We ran PBEsol on wurtzite-structure Al0.67Sc0.33N containing 4.17 at.% magnesium and 4.17 at.% silicon relative to total cations (relaxed lattice parameters and positions (zero stress), one Al28Sc16Si2Mg2N48 SQS, no configurational averaging) and found that its static permittivity perpendicular to c (at fixed strain) is 10.05 and its static permittivity along c (at fixed strain) is 13.84.
We ran HSE06 on wurtzite-structure GaN containing 4.17 at.% zinc and 4.17 at.% germanium relative to total cations (relaxed lattice parameters and positions (zero stress), one Ga44Zn2Ge2N48 SQS, no configurational averaging) (remark: not checked against measurements) and found that its static permittivity perpendicular to c (at fixed strain) is 9.36 and its static permittivity along c (at fixed strain) is 10.38.
When wurtzite AlN with B on 20.8% of the cation sites (stress-free, one quasi-random Al38B10N48 cell) is calculated with LDA, the static permittivity perpendicular to c (at fixed strain) is 8.83 and the static permittivity along c (at fixed strain) is 10.43.
We ran PBEsol on wurtzite AlN with 8.33% Si on the cation sublattice and 8.33% C on the anion sublattice (relaxed lattice parameters and positions (zero stress), one Al44Si4C4N44 SQS, no configurational averaging) and found that its static permittivity perpendicular to c (at fixed strain) is 8.61 and its static permittivity along c (at fixed strain) is 10.34.
We ran r2SCAN on Lu-doped wurtzite Ga0.75Sc0.25N with Lu on 12.5% of cation sites (relaxed lattice parameters and positions (zero stress), one Ga30Sc12Lu6N48 SQS, no configurational averaging) (remark: not checked against measurements) and found that its static permittivity perpendicular to c (at fixed strain) is 10.77 and its static permittivity along c (at fixed strain) is 14.33.
We ran r2SCAN+rVV10 on wurtzite-structure AlN containing 16.7 at.% magnesium and 16.7 at.% zirconium relative to total cations ((0001) film, +3% biaxial strain, one Al32Mg8Zr8N48 SQS) (remark: not checked against measurements) and found that its static permittivity perpendicular to c (at fixed strain) is 9.91 and its static permittivity along c (at fixed strain) is 15.30.
We ran r2SCAN+rVV10 on wurtzite Al0.67Sc0.33N with Ca on 6.25% of the cation sites and compensating vacancies on 2.08% of the N sites (stress-free, one quasi-random Al29Sc16Ca3N47 cell) and found that its static permittivity perpendicular to c (at fixed strain) is 10.09 and its static permittivity along c (at fixed strain) is 13.95.
We ran LDA on Sc-doped wurtzite GaN with Sc on 50% of cation sites ((0001) film, -2% biaxial strain, one Ga24Sc24N48 SQS) (remark: not checked against measurements) and found that its static permittivity perpendicular to c (at fixed strain) is 11.18 and its static permittivity along c (at fixed strain) is 14.13.